Task: estimate the PET-OMat-S (machine-learned potential) result for GeC7 (space group No. 215).
Answer: mixing enthalpy (reference states: C and Ge, both in space group Fd-3m) 690.1 meV atom⁻¹